crystal & space group & case & theory & result \\
\hline
Ag4OBrI & I4mm & on the lattice of Na4OBrI & HSE & mean distance to the nearest neighbour 2.490 Å; mean distance from the Ag site to its first shell of neighbours 2.336 Å \\
SnInAgTi & Pmmm, no. 47 & same cell size and shape as ZrAgInSn & r²SCAN & mean distance to the nearest neighbour 3.031 Å; mean distance from the Ti site to its 12 nearest neighbours 3.099 Å \\
tin triphosphide & Pmm2, no. 25 & same cell size and shape as SnAs3 & GGA-PBEsol & mean distance to the nearest neighbour 2.543 Å; mean distance from the P site to its first shell of neighbours 2.770 Å \\
RuW3 & Fm-3m, no. 225 & same cell size and shape as Nb3Ru & r²SCAN & mean distance to the nearest neighbour 2.784 Å; mean distance from the W site to its 8 nearest neighbours 2.784 Å \\
Ga4Al3NAs6 & R3m & on the lattice of Ga4Al3NP6 & r²SCAN & mean distance to the nearest neighbour 2.267 Å; mean distance from the As site to its 4 nearest neighbours 2.341 Å \\
ThBaRb2S4 & P2/m, no. 10 & same cell size and shape as Rb2BaThSe4 & r²SCAN & mean distance to the nearest neighbour 3.074 Å; mean distance from the S site to its first shell of neighbours 2.886 Å \\
CdCu2SiS4 & Pc, no. 7 & same cell size and shape as Cu2ZnSiS4 & HSE & mean distance to the nearest neighbour 2.198 Å; mean distance from the Cd site to its 4 nearest neighbours 2.482 Å \\
PbBePAs & I2_12_12_1, no. 24 & same cell size and shape as BeSnPAs & r²SCAN & mean distance to the nearest neighbour 2.286 Å; mean distance from the Pb site to its 4 nearest neighbours 2.630 Å \\
CdCu4Sc & F-43m, no. 216 & biaxially strained by +2.4% in the (110) plane, cell otherwise fixed & r²SCAN & mean distance to the nearest neighbour 2.631 Å; shortest distance from Cu to its first shell of neighbours 2.466 Å; longest distance from Cu to its first shell of neighbours 2.538 Å \\
AlGa3AsSb3 & Cm, no. 8 & same cell size and shape as Ga3AlPSb3 & r²SCAN & mean distance to the nearest neighbour 2.536 Å; mean distance from the As site to its 4 nearest neighbours 2.484 Å \\
MgLaGe2 & P4/mmm & on the lattice of MgLaSn2 & r²SCAN & mean distance to the nearest neighbour 3.332 Å; mean distance from the Ge site to its 12 nearest neighbours 3.372 Å \\
lithium antimonide & Fm-3m, no. 225 & +2.4% shear, axes [110] and [001] & HSE & mean distance to the nearest neighbour 2.787 Å; shortest distance from Sb to its first shell of neighbours 2.786 Å; longest distance from Sb to its first shell of neighbours 2.856 Å \\
In3Ga4P4As3 & R3m & on the lattice of In3Al4P4As3 & r²SCAN & mean distance to the nearest neighbour 2.454 Å; mean distance from the Ga site to its 4 nearest neighbours 2.437 Å \\
SnCoAg2 & P6_3/mmc, no. 194 & same cell size and shape as Mg2CoSn & GGA-PBEsol & mean distance to the nearest neighbour 2.668 Å; mean distance from the Ag site to its 11 nearest neighbours 2.905 Å \\
Ba3InO & Pm-3m & +3% biaxial strain in the (001) plane, other dimensions held & r²SCAN & mean distance to the nearest neighbour 3.026 Å; shortest distance from O to its first shell of neighbours 2.753 Å; longest distance from O to its first shell of neighbours 2.836 Å \\
Hf2PTe2 & R-3m, no. 166 & same cell size and shape as Hf2PSe2 & r2SCAN+D3(BJ) & mean distance to the nearest neighbour 2.659 Å; mean distance from the Te site to its 3 nearest neighbours 2.820 Å \\